DFT results

When the post-reaction complex for the gas-phase ligand metathesis WHF5 + AlH3 → WH2F4 + AlH2F (singlet) is calculated with PBE0-D3(BJ)//ωB97X-D3(BJ) (remark: not checked against measurements), the enthalpy at 298 K relative to the separated reactants is -238.4 kJ/mol.